crystal  case  functional  remark  transition-state energy relative to the separated reactants [eV]  activation barrier relative to the adsorbed state [eV]  transition-state energy difference between the inhibited and uninhibited surfaces (inhibited − uninhibited, each at its best site) [eV]
bare ruthenium(0001)  reaction Hf(OtBu)4 → Hf(OtBu)3* + OtBu* (Hf(OtBu)4 = tetrakis(tert-butoxo)hafnium) at a full inhibitor layer of bis(dimethylamino)dimethylsilane (bound by SiMe2(NMe2)2 → SiC6H17N2* + ½ H2; 1.9 per nm²), slab cell with a surface area of 1.57 nm²  optB88-vdW//r2SCAN+rVV10  not checked against measurements; from a constrained structure, not a true saddle; the inhibitors move aside, over an unknown barrier  3.13  4.33  5.05